1. In2Ti5Hf in Cmmm: HSE06 volume 18.7 Å³ per atom